Computed values

| formula | symmetry | system | theory | remark | result |
|---|---|---|---|---|---|
| gallium vanadate | C2/m, no. 12 | - | r2SCAN+D3(BJ)-ATM | - | volume 11 Å³ per atom |
| Ag2MgTeSe4 | Imma, no. 74 | - | PET-OMat-S (machine-learned potential) | - | VRH shear modulus G 17.69 GPa; isotropic Young's modulus in the Voigt–Reuss–Hill (VRH) scheme 48.30 GPa; Poisson's ratio νH in the Hill approximation 0.365; aggregate compressional wave velocity VP 3.659 km s⁻¹; vt (polycrystal) 1.687 km s⁻¹; elastic Debye temperature θD 199.5 K |
| La2Pt2Pd4B | I4/mmm | neutral N interstitial, 36-atom cell, from the pure elements | AM05 | doubtful: it includes the strain energy of another functional's geometry | E_f -0.3 eV |
| AgTi3S6(11-20) | R-3, no. 148 | 8.8 Å slab | BEEF-vdW | doubtful: it includes the strain energy of another functional's geometry | surface energy per unit area 0.5 J m-2 |